{"formula": "non-crystalline In–Ga–Zn oxide with [In]:[Ga]:[Zn] = 5:1:6", "case": "O atom (bonded to 1 In and 3 Zn; 2.53 Å from the defect) (the higher in shift of 2 such) at interstitial H (charge -1; as H on metal; nearest metals In at 1.9 Å, Zn at 1.9 Å, Zn at 2.4 Å, In at 2.5 Å and Ga at 3.2 Å)", "xc": "r²SCAN", "remark": "not checked against measurements; a learned potential made the glass; usually not the lowest form at this charge; without the cell's charged background, about 0.2 eV higher per unit of positive charge; with the core hole its sign may differ", "initial-state O 1s binding-energy shift (relative to its element's mean in the defect-free film) [eV]": -0.45, "initial-state O 1s binding-energy shift (relative to the same atom without the defect) [eV]": -0.02}